We ran classical Monte Carlo in a field (on HSE06's couplings and r2SCAN+U's moments) on Sc₂MnNiO₆ (P2₁/c) (couplings: orders-hse06, transition: Curie, tesla: 5) and found that its peak entropy change in 5 T is 24.1 J/(kg K) and its peak entropy change in 5 T per volume is 122 mJ/(cm³ K).